DFT results

51R-SiC ((0001) in-plane biaxial strain of +0.8%) was studied in DFT-PBE, where its strain energy equals 2.337 meV atom⁻¹ and its average in-plane stress (σ<sub>xx</sub> + σ<sub>yy</sub>)/2 (tensile > 0) equals 4.480 GPa.

orthorhombic ordered Hf<sub>0.5</sub>Ti<sub>0.5</sub>Si<sub>2</sub> (Amm2) (+1.5% uniaxial deformation along [100], cell otherwise fixed) was studied in DFT-PBE, where its DOS near E<sub>F</sub> (about ±0.2 eV) equals 0.244 states/eV per atom, its strain energy equals 2.933 meV atom⁻¹ and its σ (uniaxial, tension positive) equals 4.167 GPa.

Within DFT-PBEsol, rhombohedral ordered Ga<sub>0.75</sub>Al<sub>0.25</sub>As (R3m) (uniaxial strain ε = +4.5% along [1-100]) is found to have a V/N of 23.3 Å3/atom.

Within DFT-PBE, orthorhombic ordered Cd<sub>2</sub>SnS<sub>2</sub>Te<sub>0.5</sub>Se<sub>0.5</sub> (Amm2) is found to have a mass density of 5.763 g/cm3, an avg. NN distance r<sub>NN</sub> of 2.700 angstrom, a cell length a of 5.699 angstrom, a b lattice parameter of 5.706 angstrom, a lattice parameter c of 18.11 angstrom and an average distance from the Cd site to its first coordination shell of 2.870 angstrom.

2H delafossite CuGaO<sub>2</sub> was studied in HSE06+D3(BJ), where its calculated energy band gap equals 2.22 eV. Experimentally, CuGaO2 (delafossite) has an optical gap of 3.6 eV (direct absorption edge).

Within DFT-PBEsol, hexagonal Al2 Ni7 Pb2 (P-6m2) is found to have an E<sub>form</sub> of -0.07 eV atom⁻¹.

Within DFT-PBE, orthorhombic ordered Ta<sub>0.5</sub>Nb<sub>1.5</sub>CN (Pmm2) ((100) in-plane biaxial strain of -2.25%) (remark: doubtful: the k-mesh, or the interpolation on it, may be too coarse) is found to have a DOS near E<sub>F</sub> (about ±0.2 eV) of 0.440 states/eV per atom.

Within DFT-PBE, tetragonal Ba2 O6 Pb1 Ti1 (P4/mmm) (at 5 gigapascals) is found to have a cell length a of 4.145 angstrom, a lattice parameter c of 8.241 angstrom, a mass density of 7.338 g/cm3, an avg. NN distance r<sub>NN</sub> of 2.182 angstrom, a shortest Pb–neighbor distance in the first coordination shell of 2.072 angstrom and a longest Pb bond length in the first coordination shell of 2.202 angstrom.

ScGaAs2 (R-3m) was studied in PET-MAD-S 1.6 (machine-learned potential) (remark: without LO-TO splitting), where its highest-frequency Γ mode without LO–TO splitting equals 222 cm⁻¹.

PtHgIn (P3m1) (P3m1 order with 67% unlike pairs) was studied in DFT-PBEsol, where its V/N equals 21.7 Å3/atom.

Within DFT-PBE, Hf3ZrNb2N6 (P3m1) (-3% biaxial strain in the (0001) plane, other dimensions held) is found to have an avg. NN distance r<sub>NN</sub> of 2.198 angstrom, a shortest Hf–neighbor distance in the first coordination shell of 2.186 angstrom and a longest Hf bond length in the first coordination shell of 2.231 angstrom.

Within DFT-PBE, Fe3GeS4O (P-6m2) is found to have a DOS near E<sub>F</sub> (about ±0.2 eV) of 1.051 states/eV per atom, a spin polarization P close to the Fermi level of -46.73 % and a maximum atom-resolved spin moment of 3.271 μB.